DFT results

crystal, space group, functional, remark, energy of mixing from Y2SiTe and Y2SiS in the P4/mmm structure [meV/atom]
Y6Si3Te2S, "C2/m, #12", WC, doubtful: it includes the strain energy of another functional's geometry, 3.888